First-principles data

antipolar Pbca-Hf0.5Zr0.5O2 with 6.25% of the host cations replaced by yttrium and 1.56% of the oxygen sites left vacant to compensate, coherent with the (111) plane of the polar phase at 0% biaxial strain, in its own most stable orientation, one SQS supercell (Hf15Zr15Y2O63) | r2SCAN+rVV10 (remark: not checked against measurements) | short lattice constant of the pseudocubic cell 5.034 Å | second-longest pseudocubic lattice parameter 5.095 Å | length of the longest pseudocubic cell edge 5.252 Å
t-phase Hf0.5Zr0.5O2 (space group P42/nmc) with 3.12 cation% Gd and 3.12 cation% Ta, unstressed, disorder represented by a single Hf15Zr15GdTaO64 quasirandom cell | HSE06 (remark: not checked against measurements) | short lattice constant of the pseudocubic cell 5.074 Å | second-longest pseudocubic lattice parameter 5.077 Å | length of the longest pseudocubic cell edge 5.212 Å
polar orthorhombic HfO2 with Ce substituting for 6.25% of the cations, coherent with the (111) plane of the polar phase at +3% biaxial strain, in its own most stable orientation, one SQS supercell (Hf30Ce2O64) | r²SCAN (remark: not checked against measurements) | short lattice constant of the pseudocubic cell 5.130 Å | second-longest pseudocubic lattice parameter 5.136 Å | length of the longest pseudocubic cell edge 5.345 Å
tetragonal polymorph of HfO2 (P42/nmc), epitaxially strained to the (101) plane of the polar phase at +3% biaxial strain, in its own lowest-energy orientation | LDA (remark: not checked against measurements; the tetragonal cell is distorted, and is tetragonal only on average) | short lattice constant of the pseudocubic cell 4.997 Å | second-longest pseudocubic lattice parameter 5.127 Å | length of the longest pseudocubic cell edge 5.128 Å
Ca-doped monoclinic HfO2 (P21/c) with Ca on 3.12% of cation sites and charge-compensating vacancies on 1.56% of O sites, coherent with the (001) plane of the polar phase at -2% biaxial strain, in its own most stable orientation, one SQS supercell (Hf31CaO63) | r²SCAN (remark: not checked against measurements) | short lattice constant of the pseudocubic cell 4.933 Å | second-longest pseudocubic lattice parameter 5.146 Å | length of the longest pseudocubic cell edge 5.373 Å
tetragonal (P42/nmc) HfO2 with Al on 6.25% of the cation sites, Y on 6.25% of the cation sites and compensating vacancies on 3.12% of the O sites, stress-free, one quasi-random Hf28Al2Y2O62 cell | LDA (remark: not checked against measurements; the tetragonal cell is distorted, and is tetragonal only on average) | short lattice constant of the pseudocubic cell 5.031 Å | second-longest pseudocubic lattice parameter 5.036 Å | length of the longest pseudocubic cell edge 5.081 Å
tetragonal (P42/nmc) ZrO2 with Sr on 6.25% of the cation sites and Mo on 6.25% of the cation sites, stress-free, one quasi-random Zr28Sr2Mo2O64 cell | PBEsol (remark: not checked against measurements) | short lattice constant of the pseudocubic cell 5.098 Å | second-longest pseudocubic lattice parameter 5.133 Å | length of the longest pseudocubic cell edge 5.201 Å
t-phase Hf0.5Zr0.5O2 (P42/nmc) with 3.12% Ca (cation-site basis) and 1.56% compensating O vacancies (O-site basis), coherent with the (001) plane of the polar phase at 0% biaxial strain, in its own most stable orientation, one SQS supercell (Zr16Hf15CaO63) | r2SCAN+rVV10 (remark: not checked against measurements) | short lattice constant of the pseudocubic cell 5.045 Å | second-longest pseudocubic lattice parameter 5.071 Å | length of the longest pseudocubic cell edge 5.253 Å